Calculated properties

| compound | symmetry | system | theory | result |
|---|---|---|---|---|
| In2PSb | R-3m, rhombohedral | - | r2SCAN | c13 45.80 GPa; c33 103.1 GPa; c44 35.14 GPa; Drude ħω_p (rms average over x, y and z) 6.223 eV; intraband plasma energy for polarisation parallel to the basal plane 6.423 eV; c-axis unscreened plasma energy 5.802 eV |
| rock-salt ScS | Fm-3m, cubic | +3% biaxial (111) strain at constant perpendicular cell length | PBEsol | density of states N(E) averaged over approximately EF ± 0.2 eV 0.544 states/eV per atom; Fermi-surface average of vF 7.030 10⁵ m/s; Drude ħω_p (rms average over x, y and z) 6.393 eV; intraband plasma energy for polarisation parallel to the basal plane 6.380 eV; c-axis unscreened plasma energy 6.418 eV; direction-averaged ρλ 9.019 10⁻¹⁶ Ω m² |
| antifluorite Li2Se | Fm-3m | at 1.5 GPa | PBE | theoretical Eg (direct) 3.697 eV |
| Ga2AlSb3 | I-4m2, tetragonal | - | PBEsol | theoretical bandgap 0.36 eV |